- aminated m-HfO2(001) with 3.8 bridging NH2/nm² and 3.8 bridging OH/nm², C atom (in C4F5; bonded to 2 C and F) of reacted hexafluorobutadiene (split into C4F5 (on O) and F (on Hf)), adsorbed at an areal density of 0.95/nm²: r2SCAN ΔSCF on r2SCAN+rVV10 geometries (remark: not checked against measurements; the surface is metastable, as it has a lower form; other products may be lower) carbon 1s core-level binding-energy shift relative to carbon bonded to 2 carbon and F in gaseous C4F6 -2.34 eV, initial-state part of the C 1s shift (relative to C bonded to 2 C and F in gaseous C4F6) -1.20 eV, final-state (screening) part of the C 1s shift (relative to C bonded to 2 C and F in gaseous C4F6) -1.14 eV
- otherwise clean adatom-reconstructed Si(111)-2×2 surface, reaction F* + H* → HF(g) (recombinative desorption) at an adatom and the nearest rest atom (Si-F and Si-H), surface cell area 1.54 nm²: rev-vdW-DF2//r2SCAN+rVV10 (remark: not checked against measurements) reaction energy ΔEr to the isolated products 2.67 eV, reaction energy to the adsorbed products, before desorption 2.30 eV, product desorption energy 0.37 eV
- gaseous CH2FCF2, name: 1,1,2-trifluoroethyl radical: binary-encounter-Bethe (BEB) theory on G0W0 levels//ωB97X-D3(BJ) (remark: not checked against measurements) total electron ionization cross section at 10 eV 0.00163 Å², total electron ionization cross section at 12 eV 0.0844 Å², total electron ionization cross section at 15 eV 0.272 Å², total electron ionization cross section at 20 eV 1.18 Å², total electron ionization cross section at 30 eV 3.50 Å², total electron ionization cross section at 50 eV 6.07 Å²
- diamond-cubic Ge (space group Fd-3m), Nb on Ge's site, charge +1, Nb relaxed off the site, like an interstitial beside a vacancy: PBEsol (remark: rough, as its electronic state depends on the k-points) shortest Nb–Ge distance among the neighbors of Nb and of its initial site 2.54 Å, interatomic distance from Nb to each of its 2nd to 3rd nearest Ge among the neighbours of Nb and of its original site 2.62 Å, length of the 4th to 6th shortest Nb···Ge contacts among Ge atoms neighboring Nb or its site before relaxation 2.64 Å, length of the 7th to 8th shortest Nb···Ge contacts among Ge atoms neighboring Nb or its site before relaxation 2.97 Å, distance r(Nb–Ge) to the 9th nearest Ge (counting atoms neighbouring Nb or its site before relaxation) 2.99 Å, distance r(Nb–Ge) to the 10th nearest Ge (counting atoms neighbouring Nb or its site before relaxation) 4.45 Å
- transition structure for gas-phase O-atom transfer, IrCl3 + N2O → IrOCl3 + N2, on the triplet potential energy surface: ωB97X-D3(BJ) unsigned imaginary frequency νi 841 cm-1, Hirshfeld charge of the first reactant fragment -0.11 e, summed atomic spin populations Σρ_spin of the reactant 1 fragment 2.09
- AlN (space group P63mc), cleavage through a sheet of interstitial Ni in the (10-10) plane, wurtzite structure, 1.62 Ni per nm² or 1 per 4 primitive cells of the plane, neutral cell, cut between atomic planes 1.79 Å apart, with Al and N outermost on both sides, with Ni in the crystal before cleaving: r2SCAN q_Bader(Ni) -0.40 e, nearest Ni–N separation 1.94 Å, dilation normal to the plane of the sheet 0.09 Å
- gaseous GaMe2(NHtBu), name: (tert-butylamido)dimethylgallium: binary-encounter-Bethe (BEB) theory on Hartree-Fock orbitals with an ωB97M-V threshold (remark: this method missed its lab check) maximum total electron-impact ionization cross section 21.8 Å²
- ferroelectric orthorhombic (Pca2_1) Hf0.5Zr0.5O2(001) sandwiched between short-circuited Ta(001) electrodes, MFM stack with abrupt interfaces, single-domain ordered-alloy FE of 8 cation layers, BCC tantalum strained to the FE lattice, P counted from nonpolar cubic fluorite: RPBE on r2SCAN+rVV10 geometries (remark: the same calculation in r2SCAN+rVV10 missed its lab check; includes any change in the interface's bonding) ΔΦB for electrons (P away from electrode − P toward electrode) 0.26 eV